DFT results

At the r2SCAN+rVV10 level, C22H24CuN14O6 (space group P-1) shows a net spin moment of 0.01 μ_B/atom.

At the r2SCAN meta-GGA level, Ti5B2Te (space group I4/mcm) shows a net spin moment of 0.08 μ_B/atom.

At the r2SCAN meta-GGA level, intermetallic ThSc$_{4}$Mg$_{3}$ (space group No. 123) shows a net spin moment of 0.03 μ_B/atom.

At the r2SCAN meta-GGA level, the potassium strontium iridium oxide K$_{3}$Sr$_{2}$IrO$_{6}$ (space group No. 12) shows a net spin moment of 0.00 μ_B/atom.

At the r2SCAN meta-GGA level, Zr5Au4Al (space group P4/mmm) shows a net spin moment of 0.00 μ_B/atom.

According to r2SCAN meta-GGA, Ti4Ni3Pd (space group R-3m) has a net spin moment of 0.30 μ_B/atom.

According to r2SCAN+rVV10, InPuBr5 (space group P-1) has a net spin moment of 0.00 μ_B/atom.

At the r2SCAN+U level, the lithium nickel manganese oxide Li$_{5}$Ni$_{3}$Mn$_{2}$O$_{10}$ (space group No. 2) shows a net spin moment of 0.00 μ_B/atom.

According to r2SCAN meta-GGA, intermetallic GdCu$_{4}$In (space group No. 216) has a net spin moment of 0.00 μ_B/atom.

According to r2SCAN meta-GGA, the sodium gallium neptunium sulfide Na$_{3}$GaNp$_{3}$S$_{8}$ (space group No. 166) has a net spin moment of 0.73 μ_B/atom.

According to r2SCAN+rVV10, Ba3InGa (space group Cmcm) has a net spin moment of 0.00 μ_B/atom.

At the r2SCAN meta-GGA level, the strontium chromium protactinium sulfide Sr$_{2}$CrPaS$_{6}$ (space group No. 14) shows a net spin moment of 0.00 μ_B/atom.

According to r2SCAN+U, BaMoOF$_{4}$ (space group No. 57) has a net spin moment of 0.29 μ_B/atom.

At the r2SCAN meta-GGA level, the vanadium germanide VGe$_{2}$ (space group No. 70) shows a net spin moment of 0.26 μ_B/atom.

According to r2SCAN meta-GGA, intermetallic ZrV$_{2}$Ga$_{2}$ (space group No. 139) has a net spin moment of 0.00 μ_B/atom.

At the r2SCAN meta-GGA level, intermetallic ZrPd$_{5}$Zn$_{4}$ (space group No. 123) shows a net spin moment of 0.00 μ_B/atom.

At the r2SCAN meta-GGA level, intermetallic Zr$_{11}$Ir$_{4}$Zn$_{9}$ (space group No. 65) shows a net spin moment of 0.09 μ_B/atom.

At the r2SCAN meta-GGA level, Ni6ZnGe (space group P-6m2) shows a net spin moment of 0.00 μ_B/atom.

At the r2SCAN+U level, Li3Mg2UO6 (space group C2/m) shows a net spin moment of 0.08 μ_B/atom.

At the r2SCAN meta-GGA level, intermetallic Mg$_{2}$TiAu$_{3}$ (space group No. 123) shows a net spin moment of 0.00 μ_B/atom.

At the r2SCAN+rVV10 level, Tl2CeU2S6 (space group C2/m) shows a net spin moment of 0.55 μ_B/atom.

According to r2SCAN meta-GGA, intermetallic Sr$_{6}$MgAl$_{2}$ (space group No. 71) has a net spin moment of 0.09 μ_B/atom.

At the r2SCAN+U level, the calcium iron oxide Ca$_{2}$Fe$_{2}$O$_{5}$ (space group No. 46) shows a net spin moment of 0.00 μ_B/atom.

At the r2SCAN meta-GGA level, Sc11Ru4Sn9 (space group Cmmm) shows a net spin moment of 0.06 μ_B/atom.